Relaxed structures from a DFT study of a free-standing 0.8 nm thick (100) film of CuAl2 (I4/mcm); 8 atomic layers, both faces Al-terminated and cut 1.09 Å above the next Al layer, with 3.5 Cl atoms/nm² adsorbed in an ordered layer on the top face

They can include metastable forms, forms that only their symmetry keeps from distorting, and reference structures, such as a clean host or a free molecule. Many lattices were held, and may come from another functional.

A film (12 Al, 1 Cl and 4 Cu atoms), relaxed in PBEsol:
17
Lattice="4.7938 0 0 0 5.995 0 0 0 22.1" pbc="T T F"
Al 0.031 1.928 7.514
Al 2.419 3.773 7.521
Al 2.427 0.784 8.39
Al 0.021 4.879 8.429
Cu 1.23 2.832 9.571
Cu 3.621 2.829 9.563
Al 0.025 0.783 10.411
Al 2.429 4.891 10.423
Al 2.432 1.879 11.547
Al 0.029 3.834 11.526
Cu 1.224 5.851 12.479
Cu 3.63 5.863 12.516
Al 2.473 3.784 13.439
Al 0.007 1.978 13.51
Al 2.379 1.119 14.337
Al 0.063 4.674 14.392
Cl 0.657 5.394 16.356

A film (12 Al, 1 Cl and 4 Cu atoms), relaxed in PBEsol:
17
Lattice="4.7938 0 0 0 5.995 0 0 0 22.1" pbc="T T F"
Al 0.021 1.934 7.528
Al 2.411 3.778 7.538
Al 2.415 0.787 8.409
Al 0.014 4.883 8.452
Cu 1.22 2.835 9.584
Cu 3.612 2.832 9.576
Al 0.019 0.788 10.429
Al 2.42 4.892 10.442
Al 0.021 3.844 11.537
Al 2.422 1.873 11.553
Cu 1.216 5.858 12.505
Cu 3.624 5.866 12.528
Al 2.449 3.796 13.421
Al 0.012 1.976 13.503
Al 2.396 1.167 14.328
Al 0.041 4.661 14.397
Cl 0.387 5.304 16.42

A film (12 Al, 1 Cl and 4 Cu atoms), relaxed in PBEsol:
17
Lattice="4.7938 0 0 0 5.995 0 0 0 22.1" pbc="T T F"
Al 4.79 2.158 7.57
Al 2.392 3.975 7.57
Al 2.398 1.022 8.462
Al 4.783 5.111 8.462
Cu 1.194 3.066 9.633
Cu 3.591 3.066 9.628
Al 4.78 1.007 10.471
Al 2.402 5.126 10.471
Al 2.397 2.102 11.611
Al 4.785 4.03 11.611
Cu 1.194 0.069 12.523
Cu 3.591 0.069 12.576
Al 4.734 2.187 13.591
Al 2.447 3.946 13.591
Al 2.313 1.207 14.461
Al 0.074 4.925 14.461
Cl 1.194 0.069 16.268

A film (12 Al, 1 Cl and 4 Cu atoms), relaxed in r2SCAN:
17
Lattice="4.7938 0 0 0 5.995 0 0 0 22.1" pbc="T T F"
Al 0.003 2.112 7.611
Al 2.385 4.02 7.611
Al 2.399 1.01 8.471
Al 4.782 5.122 8.471
Cu 1.194 3.066 9.639
Cu 3.591 3.066 9.63
Al 4.776 1.004 10.483
Al 2.405 5.128 10.483
Al 2.396 2.074 11.597
Al 4.785 4.059 11.597
Cu 1.194 0.069 12.53
Cu 3.591 0.069 12.625
Al 4.719 2.195 13.543
Al 2.462 3.938 13.543
Al 2.291 1.253 14.444
Al 0.097 4.88 14.444
Cl 1.194 0.069 16.24

A film (12 Al, 1 Cl and 4 Cu atoms), relaxed in PBEsol:
17
Lattice="4.7938 0 0 0 5.995 0 0 0 22.1" pbc="T T F"
Al 4.789 2.051 7.593
Al 2.392 3.884 7.598
Al 2.392 0.904 8.475
Al 4.789 5 8.518
Cu 1.196 2.952 9.646
Cu 3.588 2.952 9.646
Al 4.789 0.906 10.496
Al 2.392 5.012 10.509
Al 2.392 1.994 11.618
Al 4.789 3.969 11.602
Cu 1.188 5.986 12.587
Cu 3.596 5.986 12.587
Al 2.392 3.923 13.481
Al 4.789 2.102 13.565
Al 2.392 1.308 14.386
Al 4.789 4.785 14.471
Cl 4.789 5.358 16.533

A film (12 Al, 1 Cl and 4 Cu atoms), relaxed in r2SCAN:
17
Lattice="4.7938 0 0 0 5.995 0 0 0 22.1" pbc="T T F"
Al 4.789 2.015 7.625
Al 2.392 3.946 7.645
Al 2.392 0.903 8.484
Al 4.789 5.008 8.536
Cu 1.196 2.955 9.649
Cu 3.589 2.955 9.649
Al 4.789 0.906 10.511
Al 2.392 5.028 10.52
Al 2.392 1.968 11.597
Al 4.789 4.021 11.577
Cu 1.188 0.005 12.628
Cu 3.597 0.005 12.628
Al 2.392 3.932 13.402
Al 4.789 2.112 13.512
Al 2.392 1.406 14.364
Al 4.789 4.725 14.457
Cl 4.789 5.19 16.53
